{"formula": "Ba3Sr2N2S2", "sg": "Cm", "xc": "WC", "remark": "doubtful: it includes the strain energy of another functional's geometry", "energy of mixing from Sr5N2S2 and Ba5N2S2 in the C2/m structure [meV/atom]": 13.14}